Computed values

GFN1-xTB (tight binding) gives Si8GeC7 [Pm, #6] (remark: doubtful: the cell and its end members may not have kept one structure) an energy of mixing from SiGe and SiC in the Pm structure of 30.04 meV/atom.

PET-OMat-S (machine-learned potential) gives Si6GeC5 [Pm, #6] an energy of mixing from SiGe and SiC in the Pm structure of -41.18 meV/atom.